Calculated properties

We ran PBEsol ΔSCF on r2SCAN+rVV10 geometries on a surface Ta atom (bonded to 10 Ta, and to Cl of the adsorbate; 0.1 Å above the adsorbate-free surface's top heavy atom; one of 4 alike) beside reacted SiHCl3 (split into ClSi (on Ta), H (on Ta) and 2 × Cl (on Ta)) on pristine Ta(110) (surface coverage 0.81 nm⁻²) (remark: its lab check passed, but had no case like this; other products may be lower) and found that its Ta 4f7/2 binding energy (referenced to the Fermi level, calibrated to one measured line) is 22.02 eV and its Ta 4f7/2 chemical shift referenced to the substrate's own Ta 4f7/2 line is 0.45 eV.